Simulation summary

PBEsol gives Ca-doped m-Hf$_{0.5}$Zr$_{0.5}$O$_{2}$ (P21/c), 3.12 cat% Ca, with 1.56% compensating O vacancies (lattice-matched to the polar phase's (111) plane under +1% biaxial strain, own minimum-energy orientation, cation disorder from a single Zr$_{16}$Hf$_{15}$CaO$_{63}$ SQS) (remark: not checked against measurements) a mean static dielectric constant at fixed strain of 20.4, a strain-clamped static relative permittivity normal to the film, long axis at about 55° and twofold axis at about 55° to the normal, which lies in the obtuse angle of 21.8, a mean high-frequency relative permittivity of 5.26, a lowest principal static dielectric constant at constant strain of 17.6, an intermediate principal static dielectric constant at constant strain of 21.1 and a largest principal static ε$_{r}$ at constant strain of 22.3. r2SCAN+rVV10 gives t-phase ZrO$_{2}$ (P42/nmc) with 6.25% Sc (cation-site basis) and 1.56% compensating O vacancies (O-site basis) (lattice-matched to the polar phase's (111) plane under -2% biaxial strain, own minimum-energy orientation, cation disorder from a single Zr$_{30}$Sc$_{2}$O$_{63}$ SQS) (remark: this method missed its lab check) a mean static dielectric constant at fixed strain of 46.7, an out-of-plane static permittivity at fixed strain, fourfold axis about 55° from the film normal of 65.1, a lowest principal static dielectric constant at constant strain of 19.3, an intermediate principal static dielectric constant at constant strain of 36.1 and a largest principal static ε$_{r}$ at constant strain of 84.6. LDA gives polar orthorhombic (Pca21) HfO$_{2}$ with Al on 6.25% of the cation sites and Nb on 6.25% of the cation sites ((001) film, ε$_{xx}$ = ε$_{yy}$ = -2%, single SQS cell (Hf$_{28}$Al$_{2}$Nb$_{2}$O$_{64}$)) (remark: not checked against measurements) a mean static dielectric constant at fixed strain of 20.7, an out-of-plane static dielectric constant at fixed strain of 21.3, a mean high-frequency relative permittivity of 5.23, a long-axis (a) static dielectric constant, strain-clamped of 18.5, a b-axis static k value at fixed strain of 22.3 and a κ along the polar axis c (static, fixed strain) of 21.3. r2SCAN+rVV10 with PBEsol's Born charges and ε∞ predicts that rutile TiO2 with 1 Mg for Ti and 1 interstitial Mg in 16 formula units (lowest arrangement found, stress-free, space group Cm, the ideal rutile cell's axes a ≤ b, single domain at 0 K and fixed strain) (remark: this method missed its lab check; the rutile cell can't hold a distortion that may lower it; undoped rutile TiO2 comes out much too soft) has an average total (electronic + ionic) dielectric constant of 69.3, a static relative permittivity along the a axis of 63.4, a static dielectric constant along b of 60.9 and a zero-frequency relative permittivity for E ∥ c of 83.5. r2SCAN+rVV10 predicts that Mg-doped m-HfO$_{2}$ (P21/c), 3.12 cat% Mg, with 1.56% compensating O vacancies (lattice-matched to the polar phase's (111) plane under +2% biaxial strain, own minimum-energy orientation, cation disorder from a single Hf$_{31}$MgO$_{63}$ SQS) (remark: not checked against measurements) has a mean static dielectric constant at fixed strain of 18.0, a strain-clamped static relative permittivity normal to the film, long axis at about 55° and twofold axis at about 55° to the normal, which lies in the obtuse angle of 19.2, a mean high-frequency relative permittivity of 4.64, a lowest principal static dielectric constant at constant strain of 15.3, an intermediate principal static dielectric constant at constant strain of 19.1 and a largest principal static ε$_{r}$ at constant strain of 19.7. r2SCAN+rVV10 with PBEsol's Born charges and ε∞ gives a (001) MgO/BeO superlattice in the rock-salt structure (2 and 1 cation planes in turn, stress-free, space group Cc, pseudocubic axes a ≤ b, single domain at 0 K and fixed strain) (remark: not checked against measurements; the rock-salt cell is probably only metastable; functionals give different forms of the rock-salt cell; functionals disagree over twofold along one direction; functionals give different space groups; r2SCAN+rVV10 misses the rise in permittivity seen in real (Be,Mg)O films) an average total (electronic + ionic) dielectric constant of 8.99, a cross-plane static dielectric constant κ of 9.52, a static relative permittivity along the a axis of 8.25, a static dielectric constant along b of 9.18 and a zero-frequency relative permittivity for E ∥ c of 9.54. HSE06 predicts that tetragonal (P42/nmc) ZrO$_{2}$ doped with 12.5 cation% Si clustered on neighboring cation sites (relaxed lattice, Zr$_{28}$Si$_{4}$O$_{64}$ simulation cell) (remark: the same calculation in r2SCAN+rVV10 missed its lab check; the tetragonal cell is distorted, and is tetragonal only on average) has a mean static dielectric constant at fixed strain of 31.7, a lowest principal static dielectric constant at constant strain of 20.3, an intermediate principal static dielectric constant at constant strain of 34.4 and a largest principal static ε$_{r}$ at constant strain of 40.3. LDA gives ZrO$_{2}$ in the tetragonal P42/nmc phase with 6.25% silicon substitution on the cation sublattice (lattice-matched to the polar phase's (001) plane under -1% biaxial strain, own minimum-energy orientation, cation disorder from a single Zr$_{30}$Si$_{2}$O$_{64}$ SQS) (remark: the same calculation in r2SCAN+rVV10 missed its lab check) a mean static dielectric constant at fixed strain of 33.1, a static ε^S$_{33}$ in the film frame, with the fourfold axis in the film plane of 38.8, a lowest principal static dielectric constant at constant strain of 20.3, an intermediate principal static dielectric constant at constant strain of 38.0 and a largest principal static ε$_{r}$ at constant strain of 41.0. r2SCAN+rVV10 predicts that HfO$_{2}$ in the polar orthorhombic Pca2_1 structure with La replacing 6.25% and Si replacing 3.12% of the cations, charge-balanced by vacancies on 1.56% of the O sites (fully relaxed, single Hf$_{29}$La$_{2}$SiO$_{63}$ SQS) (remark: a more distorted form of the stress-free polar phase is lower) has a mean static dielectric constant at fixed strain of 22.3, a long-axis (a) static dielectric constant, strain-clamped of 19.1, a b-axis static k value at fixed strain of 24.4 and a κ along the polar axis c (static, fixed strain) of 23.3. HSE06 predicts that monoclinic (P21/c) HfO2 with Be on 3.12% of the cation sites and compensating vacancies on 1.56% of the O sites (stress-free, one quasi-random Hf31BeO63 cell) has a mean static dielectric constant at fixed strain of 16.7, a lowest principal static dielectric constant at constant strain of 14.1, an intermediate principal static dielectric constant at constant strain of 17.4 and a largest principal static ε$_{r}$ at constant strain of 18.5. PBEsol predicts that t-phase Hf$_{0.5}$Zr$_{0.5}$O$_{2}$ (P42/nmc) with 3.12% Sr (cation-site basis) and 1.56% compensating O vacancies (O-site basis) (lattice-matched to the polar phase's (111) plane under -3% biaxial strain, own minimum-energy orientation, cation disorder from a single Zr$_{16}$Hf$_{15}$SrO$_{63}$ SQS) (remark: the same calculation in r2SCAN+rVV10 missed its lab check; the tetragonal cell is distorted, and is tetragonal only on average) has a mean static dielectric constant at fixed strain of 23.5, an out-of-plane static permittivity at fixed strain, fourfold axis about 55° from the film normal of 21.3, a lowest principal static dielectric constant at constant strain of 18.3, an intermediate principal static dielectric constant at constant strain of 24.5 and a largest principal static ε$_{r}$ at constant strain of 27.5. PBEsol gives ZrO$_{2}$ with the monoclinic P21/c structure and 12.5% cationic substitution by C (fully relaxed, single Zr$_{28}$C$_{4}$O$_{64}$ SQS) a mean static dielectric constant at fixed strain of 17.6, a lowest principal static dielectric constant at constant strain of 16.5, an intermediate principal static dielectric constant at constant strain of 17.3 and a largest principal static ε$_{r}$ at constant strain of 18.9. LDA predicts that BaZrO$_{3}$ crystallized in a perovskite lattice (epitaxial (110) film at 0% misfit strain, C2/m symmetry, a$_{pc}$ ≤ b$_{pc}$, single-domain state at 0 K, strain held fixed) (remark: not checked against measurements; its symmetry isn't settled) has an average total (electronic + ionic) dielectric constant of 49.9, a static ε$_{r}$ perpendicular to the film surface of 49.2, a static relative permittivity along the a axis of 49.8, a static dielectric constant along b of 46.7 and a zero-frequency relative permittivity for E ∥ c of 53.3. r2SCAN+rVV10 gives chromium-doped Hf$_{0.5}$Zr$_{0.5}$O$_{2}$ in the polar Pca2_1 phase, Cr on 6.25% of cation sites with compensating V_O on 1.56% of O sites (fully relaxed, single Hf$_{15}$Zr$_{15}$Cr$_{2}$O$_{63}$ SQS) a mean static dielectric constant at fixed strain of 22.4, a long-axis (a) static dielectric constant, strain-clamped of 19.6, a b-axis static k value at fixed strain of 23.7 and a κ along the polar axis c (static, fixed strain) of 23.7. r2SCAN+rVV10 with PBEsol's Born charges and ε∞ predicts that perovskite SrTiO$_{3}$ with 1 Sc and 1 Ta both substituting for Ti per 8 formula units (lowest-energy configuration found, zero stress, space group P1, pseudocubic axes a ≤ b ≤ c, single-domain response at 0 K and constant strain) (remark: this method missed its lab check; a very soft mode makes the permittivity uncertain along one axis; functionals give different space groups; the cell is polar, so this may be a frozen ferroelectric's response; omits the quantum motion that keeps real SrTiO3 non-polar) has an average total (electronic + ionic) dielectric constant of 168, a static relative permittivity along the a axis of 197, a static dielectric constant along b of 232 and a zero-frequency relative permittivity for E ∥ c of 73.8. LDA predicts that scandium-doped HfO$_{2}$ in the polar Pca2_1 phase, Sc on 6.25% of cation sites with compensating V_O on 1.56% of O sites ((001) film, ε$_{xx}$ = ε$_{yy}$ = -3%, single SQS cell (Hf$_{30}$Sc$_{2}$O$_{63}$)) (remark: not checked against measurements) has a mean static dielectric constant at fixed strain of 19.5, an out-of-plane static dielectric constant at fixed strain of 21.0, a mean high-frequency relative permittivity of 5.16, a long-axis (a) static dielectric constant, strain-clamped of 17.2, a b-axis static k value at fixed strain of 20.3 and a κ along the polar axis c (static, fixed strain) of 21.0.